Relaxed structures from a DFT study of Mg on Hf's site near the interface of monoclinic HfO2(001) on amorphous SiO2

They can include metastable forms and reference structures, such as a clean host or a free molecule. Learned potentials proposed many of the starting structures, and made any amorphous part.

A periodic cell (Hf49MgO178Si39, charge -2), relaxed in r2SCAN:
267
Lattice="11.4649 0 0 0.1224 11.5557 0 0 0 26.6217" pbc="T T T"
O 10.403 1.834 0.049
O 3.388 11.28 -0.001
O 1.071 6.664 0.07
O 3.08 8.572 0.134
O 7.904 8.947 0.139
O 5.85 4.116 0.245
Mg 4.616 5.795 0.29
O 2.722 2.268 0.499
O 9.528 5.294 0.545
O 6.346 6.534 0.61
O 7.341 0.242 0.668
O 0.608 9.385 0.652
Hf 5.57 11.309 0.679
Hf 10.202 9.028 0.95
Hf 0.697 2.213 1.2
Hf 7.516 4.679 1.169
Hf 9.017 0.834 1.386
Hf 4.578 3.051 1.445
Hf 0.176 5.623 1.547
Hf 2.319 9.96 1.461
O 8.158 2.778 1.726
O 3.616 4.835 1.71
Hf 6.965 7.987 1.719
O 1.181 0.346 1.778
O 5.752 9.584 1.771
O 10.623 7.324 2.013
O 5.468 1.436 2.401
O 10.061 10.741 2.402
O 0.916 3.756 2.495
O 10.745 1.786 2.708
O 7.831 6.112 2.652
O 3.174 8.491 2.713
O 3.917 11.013 2.678
O 6.208 4.091 2.793
O 8.642 8.652 2.768
O 1.565 6.264 2.894
O 8.118 0.619 3.297
O 3.476 2.802 3.252
O 10.382 5.128 3.273
O 1.153 9.755 3.306
O 5.828 7.54 3.419
Hf 0.205 0 3.606
Hf 7.131 2.364 3.629
Hf 2.652 4.668 3.584
Hf 9.519 6.941 3.733
Hf 4.77 9.318 3.663
Hf 3.974 1.003 4.019
Hf 10.876 3.374 4.122
Hf 1.775 7.948 4.125
Hf 8.666 10.327 4.069
Hf 6.32 5.707 4.191
O 1.93 0.767 4.42
O 6.646 10.047 4.401
O 8.848 3.084 4.487
O 4.314 5.386 4.498
O 11.222 7.585 4.598
O 5.866 1.329 5.034
O 1.316 3.655 5.083
O 10.53 10.563 5.057
O 8.233 5.937 5.203
O 3.673 8.233 5.21
O 11.138 1.479 5.328
O 4.349 10.719 5.313
O 6.593 3.793 5.374
O 2.062 6.107 5.448
O 8.937 8.403 5.407
O 3.595 2.032 5.926
O 1.368 8.993 5.946
O 8.27 11.308 5.926
O 10.505 4.375 5.983
O 5.958 6.625 6.063
Hf 1.591 1.748 6.245
Hf 6.277 10.965 6.234
Hf 8.489 4.066 6.326
Hf 10.853 8.633 6.332
Hf 3.922 6.367 6.366
Hf 9.908 0.421 6.679
Hf 5.316 2.744 6.689
Hf 3.113 9.655 6.73
Hf 0.787 5.067 6.753
Hf 7.715 7.353 6.794
O 8.965 2.233 7.123
O 4.374 4.534 7.15
O 6.712 9.135 7.1
O 2.138 11.456 7.051
O 11.311 6.859 7.246
O 6.216 1.05 7.652
O 1.66 3.365 7.712
O 10.883 10.294 7.656
O 8.586 5.654 7.814
O 4.005 7.963 7.799
O 0.098 1.305 7.948
O 4.781 10.533 7.921
O 7.021 3.637 7.992
O 2.451 5.926 8.059
O 9.357 8.201 8.058
O 8.829 0.087 8.524
O 2.01 9.306 8.524
O 4.29 2.433 8.551
O 11.163 4.713 8.641
O 6.665 7.04 8.706
Hf 7.915 1.876 8.878
Hf 5.672 8.817 8.921
Hf 1.093 11.122 8.856
Hf 3.328 4.209 8.957
Hf 10.247 6.516 9.06
Hf 4.719 0.598 9.262
Hf 9.391 9.847 9.343
Hf 0.171 2.898 9.352
Hf 7.114 5.206 9.423
Hf 2.505 7.56 9.441
O 2.719 0.247 9.674
O 7.404 9.535 9.732
O 9.642 2.449 9.87
O 5.103 4.896 9.868
O 0.539 7.112 9.933
O 11.266 10.122 10.214
O 6.6 0.833 10.25
O 2.029 3.168 10.306
O 8.964 5.395 10.444
O 4.432 7.733 10.412
O 0.467 0.989 10.547
O 7.336 3.294 10.534
O 5.143 10.229 10.51
O 2.831 5.594 10.647
O 9.698 7.914 10.753
O 4.33 1.613 11.077
O 2.115 8.852 11.122
O 8.976 10.957 11.147
O 11.262 3.87 11.271
Hf 2.329 1.2 11.51
O 6.718 6.12 11.546
Hf 9.225 3.632 11.582
Hf 4.718 5.925 11.619
Hf 7.07 10.446 11.593
Hf 0.126 8.257 11.708
Hf 6.142 2.191 11.778
Hf 10.762 11.529 11.825
Hf 3.857 9.465 11.893
Hf 1.567 4.581 12.021
Hf 8.435 7.019 12.351
O 7.55 8.752 12.383
O 3.043 11.149 12.377
O 5.016 3.838 12.503
O 1.473 6.889 12.584
O 11.02 9.84 12.732
O 9.648 1.641 12.811
O 2.541 2.877 12.844
O 7.209 0.662 12.885
O 7.614 3.07 13.047
O 4.014 7.734 13.029
O 9.379 4.911 13.12
O 5.473 10.482 13.095
O 0.695 0.655 13.16
O 10.5 7.062 13.185
O 3.306 5.397 13.28
Si 3.999 3.075 13.536
O 4.779 1.573 13.62
Si 8.252 1.701 13.639
Si 2.73 6.886 13.593
O 0.512 4.781 13.675
Si 10.616 5.576 13.944
Si 5.035 0.025 14.236
O 1.612 9.815 14.28
O 8.096 6.916 14.358
Si 0.837 11.279 14.465
O 3.856 3.473 15.057
O 2.316 7.39 15.088
O 3.944 11.002 15.103
O 10.804 11.017 15.092
O 8.195 1.679 15.272
O 6.139 0.227 15.396
Si 1.615 8.781 15.54
O 10.445 5.391 15.559
O 8.962 9.111 15.587
O 1.536 0.408 15.716
Si 8.229 7.653 15.758
O 11.527 8.61 15.941
Si 10.367 9.756 16.02
Si 6.885 1.377 16.227
Si 2.906 11.11 16.314
O 5.982 2.727 16.439
O 6.759 7.86 16.387
Si 4.582 3.567 16.477
O 4.739 5.155 16.739
O 2.429 9.591 16.705
O 9.006 6.874 16.989
Si 10.251 5.85 17.089
O 3.523 2.969 17.535
O 10.285 10.283 17.534
O 3.422 0.312 17.584
O 0.119 6.599 17.628
O 4.566 7.708 17.64
O 7.214 0.774 17.697
Si 6.082 8.308 17.762
Si 4.179 6.147 17.897
O 6.318 9.894 17.883
O 2.599 6.004 18.113
O 10.027 4.668 18.23
Si 3.095 1.681 18.396
Si 7.048 11.077 18.714
O 1.526 1.693 18.751
Si 1.194 6.378 18.803
O 6.666 7.659 19.145
Si 10.091 10.562 19.098
O 4.963 5.639 19.216
O 8.486 10.675 19.366
O 10.76 0.36 19.478
O 4.019 1.734 19.706
Si 10.712 4.37 19.706
O 0.658 5.174 19.742
O 1.352 7.713 19.678
Si 0.403 1.452 19.901
O 5.984 11.394 19.886
O 11.033 2.824 20.023
Si 6.14 6.399 20.011
O 10.76 9.368 19.971
O 7.363 5.394 20.273
O 1.827 10.127 20.485
Si 0.745 8.91 20.558
Si 4.847 0.783 20.71
O 9.775 4.859 20.937
O 1.197 0.984 21.258
O 5.452 6.821 21.427
Si 8.294 5.009 21.545
O 5.845 1.701 21.573
Si 2.223 11.217 21.637
O 3.826 11.535 21.559
O 5.222 4.203 21.938
O 0.59 8.469 22.104
O 7.733 3.595 22.169
Si 6.226 3.017 22.407
Si 4.996 5.706 22.508
O 8.181 6.222 22.625
O 3.461 5.786 22.951
O 1.812 10.556 23.069
Si 0.905 9.234 23.513
O 5.893 5.882 23.841
O 5.976 2.586 23.947
Si 7.337 6.602 23.989
O 10.976 9.71 24.15
O 1.564 4.693 24.237
O 10.164 0.608 24.253
O 7.077 8.148 24.299
O 11.153 2.953 24.36
Si 3.06 5.177 24.4
O 8.375 10.297 24.432
O 1.655 8.224 24.51
O 3.433 1.534 24.561
O 10.617 5.482 24.745
Si 9.88 10.688 24.823
Si 4.719 2.494 24.95
O 4.029 3.993 24.939
Si 0.222 4.33 25.036
Si 11.031 1.581 25.173
O 8.105 5.882 25.204
Si 7.297 9.431 25.314
O 3.284 6.363 25.497
O 1.068 1.066 25.643
O 5.954 10.261 25.621
Si 9.599 6.188 25.794
Si 2.15 7.586 25.942
Si 2.698 1.073 25.955
O 9.972 7.711 26
O 5.114 1.777 26.357
O 9.945 10.807 26.428
O 0.485 4.039 26.614

A periodic cell (Hf49MgO178Si39), relaxed in HSE06:
267
Lattice="11.4649 0 0 0.1224 11.5557 0 0 0 26.6217" pbc="T T T"
O 0.537 4.048 0.011
O 10.504 1.756 0.092
O 3.069 8.569 0.105
O 8.047 8.82 0.085
O 3.487 11.297 0.055
O 6.206 4.068 0.299
O 0.717 9.15 0.445
O 9.653 5.212 0.502
O 7.482 0.23 0.605
O 2.779 2.269 0.57
O 5.637 6.959 0.565
Hf 5.704 11.381 0.715
Hf 10.068 8.948 0.957
Hf 0.792 2.145 1.218
Mg 3.818 6.859 1.153
Hf 7.776 4.446 1.255
Hf 9.133 0.748 1.417
Hf 4.744 3.224 1.453
Hf 0.101 5.465 1.632
Hf 6.837 7.91 1.595
Hf 2.487 10.021 1.558
O 1.228 0.243 1.761
O 8.35 2.646 1.83
O 3.736 4.923 1.856
O 5.885 9.684 1.867
O 10.703 7.267 1.967
O 5.51 1.424 2.391
O 10.162 10.643 2.368
O 0.926 3.703 2.529
O 7.795 6.127 2.463
O 3.309 8.341 2.617
O 10.849 1.679 2.736
O 8.704 8.61 2.7
O 6.342 3.984 2.833
O 1.625 6.231 2.756
O 3.911 10.937 2.753
O 10.338 5.038 3.19
O 1.253 9.679 3.22
O 8.168 0.506 3.28
O 3.562 2.815 3.253
O 5.879 7.511 3.421
Hf 2.688 4.622 3.63
Hf 0.375 11.493 3.637
Hf 7.177 2.247 3.692
Hf 9.513 6.935 3.695
Hf 4.879 9.296 3.726
Hf 4.006 1.015 4.032
Hf 1.804 7.883 4.104
Hf 8.698 10.242 4.08
Hf 10.902 3.279 4.171
Hf 6.339 5.665 4.164
O 1.966 0.738 4.401
O 8.892 2.986 4.514
O 4.359 5.339 4.519
O 11.246 7.523 4.542
O 6.696 9.966 4.457
O 5.895 1.278 5.042
O 10.571 10.516 5.026
O 1.331 3.604 5.095
O 8.245 5.903 5.098
O 3.68 8.212 5.167
O 11.183 1.431 5.329
O 4.412 10.685 5.327
O 6.639 3.742 5.382
O 2.094 6.057 5.374
O 8.981 8.352 5.357
O 3.628 2.002 5.906
O 10.522 4.365 5.93
O 1.39 8.955 5.877
O 8.31 11.265 5.908
O 5.986 6.586 6.03
Hf 1.626 1.714 6.273
Hf 8.509 4.027 6.333
Hf 10.887 8.593 6.319
Hf 6.311 10.935 6.281
Hf 3.953 6.335 6.364
Hf 9.923 0.39 6.699
Hf 5.343 2.729 6.715
Hf 3.131 9.627 6.726
Hf 0.803 5.037 6.758
Hf 7.724 7.329 6.779
O 2.162 11.419 7.033
O 9.001 2.213 7.132
O 4.4 4.514 7.148
O 6.745 9.106 7.104
O 11.34 6.83 7.212
O 10.898 10.254 7.625
O 6.229 1.025 7.654
O 1.677 3.332 7.703
O 8.586 5.636 7.746
O 4.019 7.939 7.766
O 0.128 1.267 7.937
O 4.805 10.498 7.918
O 7.047 3.6 7.984
O 2.465 5.897 8.013
O 9.378 8.169 8.021
O 8.842 0.056 8.503
O 4.302 2.415 8.538
O 2.014 9.274 8.478
O 11.173 4.683 8.59
O 6.684 7.017 8.666
Hf 7.931 1.848 8.892
Hf 5.684 8.789 8.93
Hf 1.107 11.09 8.859
Hf 3.34 4.192 8.96
Hf 10.25 6.487 9.045
Hf 4.715 0.576 9.275
Hf 9.385 9.807 9.346
Hf 0.174 2.875 9.358
Hf 7.117 5.188 9.413
Hf 2.501 7.538 9.437
O 2.72 0.237 9.662
O 7.401 9.522 9.728
O 9.653 2.414 9.867
O 5.109 4.886 9.852
O 0.534 7.092 9.905
O 6.595 0.833 10.247
O 11.261 10.118 10.187
O 2.03 3.169 10.3
O 8.977 5.346 10.352
O 4.435 7.727 10.382
O 0.481 0.979 10.532
O 7.349 3.277 10.517
O 5.147 10.22 10.502
O 2.839 5.592 10.613
O 9.694 7.898 10.723
O 4.327 1.604 11.064
O 2.116 8.834 11.08
O 8.974 10.95 11.12
O 11.26 3.866 11.236
Hf 2.329 1.21 11.518
O 6.73 6.123 11.508
Hf 9.224 3.626 11.566
Hf 4.721 5.926 11.602
Hf 7.064 10.468 11.591
Hf 0.109 8.255 11.686
Hf 6.134 2.202 11.779
Hf 10.756 11.538 11.808
Hf 3.849 9.472 11.883
Hf 1.556 4.593 12.014
O 3.016 11.139 12.346
Hf 8.395 7.048 12.406
O 7.523 8.778 12.382
O 5.013 3.862 12.456
O 1.452 6.873 12.543
O 11.02 9.844 12.69
O 9.637 1.653 12.784
O 2.548 2.9 12.848
O 7.206 0.68 12.868
O 7.618 3.08 13.026
O 3.994 7.726 12.992
O 0.684 0.662 13.136
O 9.335 4.973 13.052
O 5.45 10.529 13.077
O 3.283 5.404 13.238
O 10.468 7.095 13.19
Si 4.008 3.134 13.528
O 4.772 1.621 13.608
Si 8.25 1.714 13.63
O 0.46 4.791 13.633
Si 2.704 6.891 13.561
Si 10.574 5.592 13.913
Si 5.022 0.068 14.229
O 1.587 9.827 14.25
O 7.997 6.961 14.382
Si 0.806 11.284 14.443
O 3.968 3.627 15.02
O 2.271 7.403 15.038
O 10.763 11.027 15.036
O 3.917 11.07 15.081
O 8.195 1.697 15.253
O 6.13 0.269 15.376
O 10.355 5.373 15.505
Si 1.587 8.798 15.511
O 8.931 9.128 15.554
O 1.489 0.403 15.699
Si 8.171 7.696 15.788
O 11.506 8.657 15.936
Si 10.328 9.784 15.99
Si 6.888 1.406 16.216
Si 2.871 11.12 16.29
O 5.999 2.757 16.44
Si 4.613 3.607 16.484
O 6.748 7.929 16.502
O 2.432 9.589 16.657
O 4.793 5.154 16.895
Si 10.2 5.851 17.033
O 8.984 6.899 16.967
O 3.481 2.948 17.413
O 0.099 6.566 17.52
O 10.215 10.334 17.489
O 3.344 0.309 17.58
O 4.505 7.728 17.639
O 7.211 0.8 17.676
Si 5.988 8.386 17.833
O 6.197 9.979 17.926
Si 4.129 6.178 17.964
O 2.546 5.98 18.083
O 9.952 4.694 18.179
Si 3.011 1.714 18.317
O 1.433 1.774 18.622
Si 1.135 6.398 18.731
Si 6.995 11.143 18.72
Si 10.026 10.622 19.048
O 6.468 7.824 19.293
O 10.678 0.433 19.401
O 4.796 5.789 19.381
O 8.429 10.699 19.35
O 1.309 7.781 19.529
O 3.907 1.8 19.642
Si 10.618 4.43 19.658
O 0.539 5.273 19.729
Si 0.325 1.533 19.781
O 5.854 0.002 19.9
O 10.728 9.443 19.919
O 10.964 2.894 19.961
Si 5.955 6.571 20.172
O 7.213 5.606 20.392
Si 0.73 8.972 20.424
O 1.798 10.198 20.369
Si 4.76 0.901 20.665
O 9.642 4.882 20.868
O 1.148 1.08 21.118
O 3.634 0.056 21.498
Si 8.211 5.102 21.549
Si 2.155 11.32 21.496
O 5.652 1.88 21.567
O 5.285 6.94 21.621
O 0.635 8.499 21.977
O 7.561 3.72 22.14
O 4.973 4.336 22.134
Si 6.065 3.16 22.424
O 8.287 6.251 22.705
Si 4.926 5.839 22.75
O 1.651 10.719 22.928
Si 0.806 9.374 23.321
O 3.526 6.075 23.516
O 6.023 5.855 23.919
O 10.815 9.671 23.929
O 5.957 2.669 23.967
Si 7.408 6.64 24.023
O 1.627 4.551 24.25
O 10.227 0.573 24.293
O 7.12 8.195 24.256
O 11.192 2.872 24.397
O 1.593 8.562 24.476
O 8.334 10.386 24.489
O 3.491 1.591 24.622
Si 3.018 5.142 24.724
O 10.648 5.384 24.697
Si 9.875 10.659 24.781
Si 4.767 2.553 25.02
Si 0.259 4.248 25.026
Si 11.117 1.507 25.21
O 4.074 4.038 25.215
O 8.16 6.048 25.323
Si 7.32 9.416 25.314
O 1.162 1.042 25.701
O 5.997 10.201 25.734
Si 9.704 6.139 25.767
Si 2.801 1.099 26.013
O 10.279 7.594 26.021
O 2.721 6.031 26.139
Si 1.652 8.299 26.05
O 1.401 6.602 26.27
O 5.176 1.825 26.411
O 10.08 10.658 26.388

A periodic cell (Hf49MgO178Si39, net moment 2 μB), relaxed in HSE06:
267
Lattice="11.4649 0 0 0.1224 11.5557 0 0 0 26.6217" pbc="T T T"
O 0.503 4.037 0.019
O 10.474 1.778 0.079
O 7.959 8.855 0.131
O 3.478 11.309 0.085
O 5.983 4.248 0.176
O 3.041 8.545 0.19
O 2.763 2.27 0.541
O 0.698 9.195 0.457
O 9.602 5.269 0.559
O 7.419 0.232 0.659
Hf 5.648 11.35 0.734
O 5.89 6.524 0.758
Mg 3.863 6.73 0.962
Hf 10.071 8.983 0.952
Hf 0.749 2.187 1.213
Hf 7.669 4.603 1.214
Hf 9.088 0.802 1.402
Hf 4.574 3.192 1.483
Hf 0.157 5.545 1.597
Hf 2.44 10.013 1.571
O 8.229 2.762 1.712
Hf 6.891 7.908 1.678
O 1.201 0.283 1.765
O 3.612 4.912 1.825
O 5.796 9.594 1.801
O 10.676 7.322 1.986
O 5.448 1.446 2.394
O 10.102 10.687 2.377
O 0.911 3.733 2.524
O 7.843 6.117 2.561
O 10.795 1.73 2.717
O 3.28 8.371 2.67
O 8.645 8.624 2.702
O 3.919 10.953 2.74
O 6.256 4.048 2.764
O 1.586 6.251 2.862
O 10.377 5.107 3.237
O 1.217 9.713 3.24
O 8.154 0.596 3.28
O 3.5 2.822 3.254
O 5.899 7.544 3.461
Hf 0.347 11.536 3.63
Hf 7.129 2.317 3.654
Hf 2.635 4.656 3.674
Hf 9.534 6.948 3.724
Hf 4.837 9.301 3.735
Hf 3.985 1.015 4.044
Hf 1.796 7.917 4.136
Hf 8.678 10.296 4.075
Hf 10.873 3.338 4.153
Hf 6.325 5.676 4.197
O 1.945 0.751 4.408
O 6.67 10.037 4.41
O 8.852 3.061 4.468
O 4.335 5.374 4.51
O 11.243 7.566 4.574
O 5.88 1.322 5.028
O 10.552 10.552 5.028
O 1.311 3.636 5.1
O 8.239 5.935 5.146
O 3.68 8.236 5.201
O 11.162 1.462 5.319
O 4.391 10.712 5.329
O 6.609 3.778 5.354
O 2.085 6.082 5.42
O 8.966 8.392 5.364
O 3.607 2.025 5.905
O 1.381 8.986 5.907
O 8.293 11.286 5.902
O 10.506 4.369 5.955
O 5.974 6.593 6.053
Hf 1.602 1.735 6.273
Hf 8.494 4.056 6.331
Hf 10.872 8.622 6.334
Hf 6.299 10.957 6.272
Hf 3.942 6.356 6.388
Hf 9.913 0.415 6.695
Hf 5.326 2.746 6.712
Hf 0.786 5.058 6.78
Hf 7.722 7.349 6.791
Hf 3.121 9.652 6.751
O 2.152 11.447 7.043
O 8.972 2.227 7.109
O 4.384 4.526 7.148
O 6.723 9.124 7.087
O 11.325 6.853 7.229
O 6.216 1.041 7.644
O 10.888 10.281 7.634
O 1.664 3.348 7.709
O 8.582 5.648 7.77
O 4.008 7.955 7.788
O 0.11 1.289 7.936
O 4.798 10.516 7.922
O 7.03 3.621 7.973
O 2.46 5.91 8.039
O 9.367 8.191 8.03
O 8.832 0.078 8.502
O 4.295 2.428 8.535
O 2.011 9.298 8.503
O 11.17 4.706 8.612
O 6.681 7.038 8.677
Hf 7.92 1.868 8.886
Hf 5.678 8.805 8.935
Hf 1.097 11.114 8.866
Hf 3.335 4.204 8.971
Hf 10.244 6.508 9.063
Hf 4.71 0.592 9.277
Hf 0.169 2.892 9.366
Hf 7.112 5.204 9.425
Hf 9.385 9.833 9.351
Hf 2.5 7.552 9.456
O 2.715 0.255 9.664
O 7.4 9.54 9.723
O 9.644 2.44 9.855
O 5.106 4.898 9.857
O 0.535 7.102 9.922
O 6.594 0.846 10.242
O 11.261 10.135 10.195
O 2.029 3.18 10.304
O 8.972 5.37 10.382
O 4.438 7.74 10.395
O 0.474 0.993 10.54
O 7.344 3.292 10.516
O 5.146 10.23 10.508
O 2.842 5.601 10.633
O 9.699 7.909 10.733
O 4.325 1.618 11.063
O 2.117 8.834 11.105
O 8.975 10.957 11.127
O 11.259 3.869 11.248
Hf 2.329 1.213 11.522
O 6.728 6.123 11.516
Hf 9.223 3.631 11.574
Hf 4.721 5.928 11.62
Hf 7.067 10.466 11.596
Hf 0.116 8.25 11.708
Hf 6.134 2.205 11.781
Hf 10.761 11.535 11.823
Hf 3.858 9.47 11.895
Hf 1.558 4.595 12.029
O 3.023 11.142 12.343
Hf 8.41 7.041 12.399
O 7.526 8.77 12.375
O 5.015 3.862 12.476
O 1.463 6.87 12.568
O 11.017 9.839 12.704
O 9.639 1.652 12.788
O 2.549 2.896 12.847
O 7.207 0.679 12.868
O 7.619 3.077 13.026
O 4.007 7.714 12.998
O 9.345 4.955 13.076
O 5.457 10.519 13.083
O 0.688 0.653 13.151
O 10.483 7.077 13.189
O 3.291 5.394 13.262
Si 4.006 3.121 13.537
O 4.782 1.612 13.6
Si 8.251 1.712 13.633
O 0.468 4.78 13.648
Si 2.719 6.884 13.582
Si 10.582 5.581 13.935
Si 5.033 0.064 14.231
O 1.6 9.822 14.264
O 8.055 6.951 14.38
Si 0.819 11.279 14.463
O 3.927 3.559 15.044
O 2.302 7.404 15.058
O 10.783 11.014 15.066
O 3.925 11.071 15.08
O 8.198 1.694 15.256
O 6.14 0.261 15.379
O 10.388 5.364 15.533
Si 1.614 8.797 15.53
O 8.963 9.114 15.59
O 1.505 0.404 15.714
Si 8.216 7.672 15.794
O 11.536 8.641 15.957
Si 10.36 9.77 16.025
Si 6.894 1.397 16.225
Si 2.892 11.127 16.301
O 6.001 2.746 16.442
Si 4.61 3.592 16.491
O 6.771 7.883 16.466
O 2.458 9.595 16.671
O 4.782 5.157 16.831
O 9.02 6.88 16.987
Si 10.24 5.833 17.069
O 3.512 2.96 17.479
O 10.267 10.311 17.528
O 3.381 0.319 17.581
O 0.144 6.544 17.553
O 7.22 0.787 17.684
O 4.554 7.718 17.66
Si 6.052 8.348 17.815
O 6.274 9.938 17.902
Si 4.181 6.162 17.954
O 2.602 5.99 18.132
O 9.997 4.681 18.226
Si 3.055 1.702 18.362
O 1.482 1.742 18.694
Si 7.031 11.113 18.718
Si 1.18 6.38 18.769
Si 10.066 10.601 19.087
O 6.588 7.757 19.241
O 4.925 5.714 19.314
O 10.725 0.406 19.448
O 8.466 10.697 19.364
O 1.315 7.751 19.59
O 3.962 1.76 19.68
Si 10.679 4.404 19.702
O 0.611 5.226 19.748
Si 0.371 1.498 19.85
O 5.982 11.471 19.89
O 11.009 2.864 20.013
O 10.747 9.421 19.971
Si 6.078 6.499 20.114
O 7.329 5.534 20.371
O 1.824 10.152 20.439
Si 0.742 8.937 20.496
Si 4.807 0.836 20.686
O 9.738 4.879 20.934
O 1.18 1.026 21.193
O 3.676 0.015 21.538
O 5.395 6.884 21.545
O 5.761 1.785 21.561
Si 8.282 5.055 21.578
Si 2.196 11.264 21.568
O 5.125 4.268 22.036
O 0.633 8.468 22.047
O 7.672 3.646 22.153
Si 6.169 3.079 22.403
Si 4.963 5.768 22.634
O 8.262 6.202 22.744
O 1.727 10.639 23.006
O 3.487 5.946 23.22
Si 0.839 9.314 23.411
O 6.01 2.597 23.947
O 5.949 5.861 23.907
Si 7.359 6.598 24.046
O 10.851 9.702 23.987
O 10.188 0.6 24.291
O 1.579 4.64 24.252
O 7.099 8.156 24.315
O 11.18 2.914 24.395
O 8.332 10.355 24.486
O 3.556 1.467 24.645
Si 3.04 5.179 24.577
O 1.548 8.443 24.57
O 10.603 5.416 24.748
Si 9.865 10.677 24.79
Si 4.775 2.528 24.961
O 4.025 3.959 24.959
Si 0.244 4.296 25.04
Si 11.088 1.544 25.192
Si 7.298 9.421 25.324
O 8.09 5.965 25.355
O 1.136 1.056 25.673
O 5.973 10.231 25.715
O 3.063 6.187 25.842
Si 9.641 6.161 25.798
Si 2.761 1.075 26
O 10.093 7.664 26.009
Si 1.614 8.158 26.159
O 5.242 1.974 26.429
O 10.024 10.711 26.405
O 1.126 6.65 26.609
